Calculated properties

Within HSE06@PBE, the neutral Se_Sn defect (next to 4 S and 2 Se) in Sn2SeS3 (P-3m1) (36-site supercell) is found to have a calculated largest energy gap near the Fermi level of 1.830 eV and a calculated HOMO-LUMO gap of 1.830 eV.

The neutral V_O defect in Na5CoSO2 (P4/mmm) (36-site supercell) was studied in DFT-PBE (remark: doubtful), where its calculated largest energy gap near the Fermi level equals 0.238 eV and its calculated HOMO-LUMO gap equals 0.238 eV.

Within r²SCAN+D3(BJ), the (1 0 0) SrAg2Si2 surface (I4/mmm) (film thickness 6.6 Å) (remark: doubtful) is found to have an average DOS within approximately ±0.2 eV of the Fermi level of 0.322 states/eV per atom.

A (1 1 0)-oriented surface of niobium (Nb) (Im-3m) (film thickness 11.5 Å) was studied in DFT (LDA), where its average DOS within approximately ±0.2 eV of the Fermi level equals 1.319 states/eV per atom.

the (1 0 0) In2Ga3As5 surface (I-4m2) (film thickness 8.2 Å) was studied in DFT-PBEsol, where its specific surface energy equals 0.61 J m⁻².

Within rev-vdW-DF2, a freestanding sheet of GeBi2Te4 (R-3m) (1-layer) is found to have an ionization potential of 5.37 eV.

Within WC, a slab cut parallel to the (001) plane of W2Re (film thickness ~13 Å, {110}-oriented with respect to the parent cubic axes, V in place of the outermost W) is found to have a D(EF) of 0.835 states/eV per atom.

Within revPBE+D3(BJ), the (1 0 0) β-NaFeO2-type zinc germanium nitride surface (film thickness 5.4 Å) (remark: doubtful: it includes the strain energy of another functional's geometry) is found to have a specific surface energy of 1.99 J m⁻².

The Ga_Cd defect (site 3 of 3) in Cd3Hg2Te5 (R3m) (Ga doping level: 16.7%) was studied in DFT-PBE, where its unit cell dimension a equals 4.729 Å, its c equals 56.70 Å, its doped-site bond distance d_avg, averaged over the 4 nearest neighbours equals 2.770 Å and its ΔV_atom/V_atom equals -0.335 %.

Within revPBE+D3(BJ), the (11-20) Cd2SSe surface (P3m1) (film thickness 8.6 Å) is found to have an electron affinity χ of 4.10 eV.

The neutral W_Te defect (next to 3 Mo) in WMoSe2Te2 (P3m1) (24-site supercell) was studied in rev-vdW-DF2, where its average outward relaxation of the first-neighbor shell around the defect equals -0.188 Å and its maximum change in position of a host atom equals 0.204 Å.

YInGa2Al2N6 (Cm) was studied in optB88-vdW, where its electron band mass equals 0.20 mₑ.